RbScO2 [P63/mmc], +1% uniaxial strain along [1-100] / DFT-PBEsol / E(ε) − E(0) 0.864 meV atom⁻¹ / stress along the uniaxial loading direction (positive for tension) 1.925 GPa
CdHg2ZnTeS3 [Amm2], +4.5% shear strain between [010] and [001] / DFT-PBEsol / E(ε) − E(0) 4.508 meV atom⁻¹ / shear stress τ 1.249 GPa
Hf2SnSSe5 [Cm], +3% uniaxial strain along [010], other dimensions held / PET-OMat-S+D3(BJ) (machine-learned potential) / E(ε) − E(0) 7.224 meV atom⁻¹ / stress along the uniaxial loading direction (positive for tension) 3.108 GPa
CdHg2ZnTe4 [P-4m2], +1% biaxial strain in the (110) plane / Stillinger-Weber (force field) / E(ε) − E(0) 1.095 meV atom⁻¹ / ⟨σ∥⟩ (tension positive) 0.541 GPa
Ga5P3Sb2 [R3m], +1.6% uniaxial strain along [11-20] / SevenNet-0 (machine-learned potential) / E(ε) − E(0) 1.101 meV atom⁻¹ / stress along the uniaxial loading direction (positive for tension) 0.923 GPa
A15 wolfram, +1% uniaxial strain along [110], other dimensions held / GFN1-xTB (tight binding) / E(ε) − E(0) 2.138 meV atom⁻¹ / stress along the uniaxial loading direction (positive for tension) 3.781 GPa
gallium monosulfide [R-3m], +1.5% shear strain between [11-20] and [0001] / PET-OMat-S+D3(BJ) (machine-learned potential) / E(ε) − E(0) 0.169 meV atom⁻¹ / shear stress τ 0.161 GPa
In3GaSe4 [R3m], +1.5% biaxial strain in the (0001) plane / rVV10 / E(ε) − E(0) 2.935 meV atom⁻¹ / ⟨σ∥⟩ (tension positive) 1.044 GPa
tetragonal PbTiO3 [P4mm], -3.6% uniaxial strain along [100] / DFT-r2SCAN / E(ε) − E(0) 5.722 meV atom⁻¹ / stress along the uniaxial loading direction (positive for tension) -4.122 GPa
Sc6Ga2N [Fm-3m], +1% biaxial strain in the (001) plane / PET-OMat-S (machine-learned potential) / E(ε) − E(0) 1.912 meV atom⁻¹ / ⟨σ∥⟩ (tension positive) 1.570 GPa
Si5C3 [I-42m], +3% uniaxial strain along [001], other dimensions held / DFT-PBEsol / E(ε) − E(0) 9.383 meV atom⁻¹ / stress along the uniaxial loading direction (positive for tension) 8.254 GPa
InGa5Bi6 [P3m1], -1% biaxial strain in the (0001) plane / DFT-PBEsol / E(ε) − E(0) 1.520 meV atom⁻¹ / ⟨σ∥⟩ (tension positive) -0.792 GPa
Cd4HgSeTe4 [I-4], -1.2% uniaxial strain along [110] / DFT-r2SCAN / E(ε) − E(0) 0.487 meV atom⁻¹ / stress along the uniaxial loading direction (positive for tension) -0.379 GPa
scheelite-type scandium orthovanadate [I41/a], -0.75% biaxial strain in the (001) plane / SevenNet-0+D3(BJ) (machine-learned potential) / E(ε) − E(0) 1.178 meV atom⁻¹ / ⟨σ∥⟩ (tension positive) -2.389 GPa
dimagnesium silicate [Fd-3m], -1.5% uniaxial strain along [111] / rigid-ion Morse (force field) / E(ε) − E(0) 1.843 meV atom⁻¹ / stress along the uniaxial loading direction (positive for tension) -4.060 GPa
PbCdSn2Te4 [P2/m], -0.8% uniaxial strain along [001] / PET-OMat-S (machine-learned potential) / E(ε) − E(0) 0.237 meV atom⁻¹ / stress along the uniaxial loading direction (positive for tension) -0.295 GPa
MgLa2GeO6 [R-3], +2% uniaxial strain along [11-20] / DFT (LDA) / E(ε) − E(0) 2.822 meV atom⁻¹ / stress along the uniaxial loading direction (positive for tension) 4.903 GPa
stannite Cu2HgSnS4, -1% uniaxial strain along [110] / DFT-PBEsol / E(ε) − E(0) 0.485 meV atom⁻¹ / stress along the uniaxial loading direction (positive for tension) -0.735 GPa
Ag2PbBr4 [C2/m], +1.5% biaxial strain in the (010) plane, other dimensions held / DFT-PBEsol / E(ε) − E(0) 1.253 meV atom⁻¹ / ⟨σ∥⟩ (tension positive) 0.421 GPa
Mg2HgZn2Se5 [R3m], +2% uniaxial strain along [11-20] / DFT-r2SCAN / E(ε) − E(0) 1.703 meV atom⁻¹ / stress along the uniaxial loading direction (positive for tension) 1.066 GPa
GeSi2 [I-4m2], -3% biaxial strain in the (001) plane / DFT-r2SCAN / E(ε) − E(0) 21.73 meV atom⁻¹ / ⟨σ∥⟩ (tension positive) -5.715 GPa
SrBi2O6 [P-31m], +1.5% biaxial strain in the (10-10) plane / DFT-PBEsol / E(ε) − E(0) 2.582 meV atom⁻¹ / ⟨σ∥⟩ (tension positive) 1.703 GPa
NiSn4 [I4/mmm], -2.4% biaxial strain in the (001) plane / DFT-PBEsol (remark: doubtful) / E(ε) − E(0) 14.41 meV atom⁻¹
Ga7N2P2As3 [R3m], +1.5% biaxial strain in the (0001) plane / PET-OMat-S (machine-learned potential) / E(ε) − E(0) 4.174 meV atom⁻¹ / ⟨σ∥⟩ (tension positive) 2.263 GPa